crystal & space group & theory & remark & energy of formation [eV per atom] \\
\hline
stannite Ag2ZnSiS4 & - & r2SCAN meta-GGA & - & -0.60 \\
Sr4Te2BrCl3 & Cm & PET-MAD-S 1.6 (machine-learned potential) & - & -2.50 \\
Ti3Ir2Pd & P4/mmm, no. 123 & r²SCAN-L & doubtful: it includes the strain energy of another functional's geometry & -0.75 \\
LaCu4In & F-43m, no. 216 & r²SCAN+D3(BJ) & - & -0.22 \\
BaAg2Sn3 & P6/mmm & DFT (PBEsol) & - & -0.33 \\
In3Al2P2As3 & R3m & MACE-MPA-0 (machine-learned potential) & - & -0.31 \\
HfSn2S6 & R-3, no. 148 & vdW-DF & - & -0.85 \\
TaNb3Mo3Pt & Pmmm, no. 47 & r²SCAN+D3(BJ)-ATM & - & -0.27 \\
Hg4Se3S & Amm2 & PET-OMat-S (machine-learned potential) & - & -0.15 \\
MgBiS2Br & C2/m, no. 12 & HSE06 hybrid DFT & - & -1.03 \\
Ga2In2As3Sb & Fmm2 & MACE-MPA-0 (machine-learned potential) & - & -0.23 \\
NiAs2 & C2/c, no. 15 & LAK & - & -0.14 \\
Au2SnTe3 & Cmc2_1, no. 36 & r²SCAN+D3(BJ) & doubtful: the cells may differ in a second way, such as a distortion that only some of them made, so their differences needn't come from the stated change & -0.03 \\
Sr2ZnS2F2 & P-4m2, no. 115 & DFT-LDA & - & -2.90 \\
YOs2GeAs & I4mm, no. 107 & r2SCAN meta-GGA & - & -0.49 \\
FePd5 & P-62m, no. 189 & SevenNet-l3i5 (machine-learned potential) & - & -0.04 \\